DFT results

Calculations on Fr3AlF6 in Fm-3m with r2SCAN yield an electron effective mass of 0.38 electron masses.
Calculations on K2CeAu2Se4 in C2/m with r²SCAN+rVV10 yield an electron effective mass of 20.00 electron masses.
With r²SCAN+rVV10, we obtain for SnP2S6 in R3 an electron effective mass of 0.52 electron masses.
With r²SCAN+rVV10, we obtain for C2H9N9O in P-1 an electron effective mass of 8.90 electron masses.
Calculations on CuC3N3H4Br in P-1 with r²SCAN+rVV10 yield an electron effective mass of 3.30 electron masses.
With r2SCAN, we obtain for CsLiF2 in C2/c an electron effective mass of 0.51 electron masses.
With r²SCAN+rVV10, we obtain for Rb2CaCu2Cl6 in C2/m an electron effective mass of 0.52 electron masses.
With r2SCAN, we obtain for PdV2O6 in C2/c an electron effective mass of 2.60 electron masses.
Calculations on PbAmI4 in C2/m with r²SCAN+rVV10 yield an electron effective mass of 0.51 electron masses.
Calculations on HoErAc2O6 in P21/c with r2SCAN yield an electron effective mass of 0.36 electron masses.
With r2SCAN, we obtain for Y4MgS7 in Cm an electron effective mass of 0.64 electron masses.
With r2SCAN, we obtain for RbLa2C6O6N6Cl in P63/m an electron effective mass of 37.00 electron masses.